| compound | case | functional | remark | result |
|---|---|---|---|---|
| cleavage of the Si-N bond in Si(NHSiH₃)₂F-NHSiH₃ (Si3N4 cluster model) by aqueous HF in the presence of acetic acid | 3 extra explicit H2O, [preassociated etchant] = 1 M, associative mechanism | ωB97M-V/SMD//B3LYP-D4 | this method missed its lab check | free energy of the pre-reaction complex with respect to the isolated reactants at 25 °C 30.9 kJ/mol; Gibbs energy of activation Δ‡G for TS1 measured from the isolated reactants (formation of the Si-F bond, 25 °C) 45.7 kJ/mol; relative free energy ΔG of the adduct IM1 at 25 °C (separated reactants taken as zero) 21.2 kJ/mol; relative free energy at 25 °C of the adduct formed as the second intermediate, with the sum of the isolated reactants set to zero -13.7 kJ/mol; Gibbs free energy of the third intermediate (adduct) relative to the separated reactants at 25 °C -16.6 kJ/mol; relative Gibbs energy of TS3 (Si-N scission, 25 °C, separated reactants = 0) 1.2 kJ/mol |
| Co(0001) (clean surface) | ordered monolayer of the phosphonic acid C12H27O3P (R-PO(OH)2 → RPO3H* + ½ H2, R = dodecyl), coverage 3.17 molecules nm⁻², 1 per surface cell | r²SCAN+rVV10 on rev-vdW-DF2 geometries | not checked against measurements | energy of reaction per attached molecule starting from the unfunctionalised substrate and the gas (negative if downhill) -2.71 eV; bare-surface work function Φ_0 5.11 eV |
| InGaZnO₄ (amorphous, quench rate = 3 K/ps) | O atom (bonded to 1 In and 2 Ga; 2.92 Å from the defect) at an O vacancy holding two H (charge +2; as one H on metal and a hydroxyl; the missing O was bonded to 1 In, 1 Ga and 1 Zn; nearest metals In at 2.0 Å, Ga at 2.0 Å, Zn at 2.5 Å, Zn at 2.9 Å and Ga at 2.9 Å) | r²SCAN | not checked against measurements; a learned potential made the glass; without the cell's charged background, about 0.2 eV higher per unit of positive charge; with the core hole its sign may differ | initial-state O 1s binding energy relative to the average for oxygen in the defect-free film 0.37 eV; initial-state O 1s core-level binding energy shift relative to the same atom in the defect-free structure 0.12 eV |
| Y_Hf–V_O pair at the 180° domain wall lying in the (010) plane of the polar o-phase (Pca2₁) of Hf₀.₅Zr₀.₅O₂ | DW with tetragonal motif retained and polar layers lined up, [001] layered cation order, net defect charge +1 e, frac. coords (0, 0, 0) and (0.25, -0.25, 0.25) in the nonpolar parent, O site (CN 3), 53 Å² of DW per defect | LDA on r²SCAN+rVV10 geometries | not checked against measurements; the wall slides freely from some places; the wall is held partway through a step, so it depends on the defects' spacing; uncorrected for its images' field, which can attract the wall | trapping energy of the defect at the domain wall, positive if attractive 0.559 eV |